Simulation summary

[DFT (PBEsol)] Y2ZrN3 (P-3m1, #164), 16 GPa (remark: without LO-TO splitting): highest zone-center phonon = 558 cm⁻¹
[SevenNet-l3i5 (machine-learned potential)] Ag8Ga (I4/mmm): elastic constant C44 = 19.80 GPa, Poisson's ratio (Hill average) = 0.413, longitudinal speed of sound in a polycrystal = 3.329 km/s, transverse speed of sound in a polycrystal = 1.281 km/s, elastic Debye temperature = 165.5 K
[PET-OMat-S (machine-learned potential)] RbBaAgVSe4 (I-4, #82) (remark: without LO-TO splitting): highest zone-center phonon = 310 cm⁻¹
[MS-B86bl] W3Nb (Pm-3n, #223): formation energy = 0.17 eV per atom
[optB86b-vdW] HfB (P21/m, #11): density of states within about 0.4 eV of the Fermi level = 0.535 states/eV per atom
[PBEsol+DMFT] Y2Ni2Te (P-6m2): largest lasting moment of a d shell in the paramagnet = 0.112 μB, largest instantaneous moment of a d shell = 1.010 μB, mass enhancement of the quasiparticles = 1.227
[hybrid DFT (HSE06)] CsBa2O6At (R-3): formation energy = -1.58 eV per atom
[QSGW] ScIn2N3 (P-3m1), -1% biaxial strain in the (0001) plane: theoretical smallest direct gap = 2.473 eV
[DFT (PBEsol)] Fr3LaF6 (I4/m, #87): formation energy = -3.21 eV per atom
[DFT (PBEsol)] In2SbBi (I-42d, #122) (remark: without LO-TO splitting): highest zone-center phonon = 169 cm⁻¹
[DFT (PBEsol)] Y4P3Se (I4/mmm, #139): volume = 22.2 Å³ per atom
[WC] SrCaNI (P-3m1) (remark: doubtful): electron effective mass = 0.25 electron masses
[DFT (PBEsol)] HgP2 (I4122, #98): volume = 21.8 Å³ per atom
[DFT (PBEsol)] CsCl-type RuSi (Pm-3m, #221), [110]–[001] shear strain: +3.38% (remark: without LO-TO splitting): highest zone-center phonon = 281 cm⁻¹
[DFT (PBEsol)] LaZrCo2Pb2 (P-3m1) (remark: without LO-TO splitting): highest zone-center phonon = 205 cm⁻¹
[hybrid DFT (HSE06)] TaMnCrS6 (Cm, #8): theoretical band gap = 0.38 eV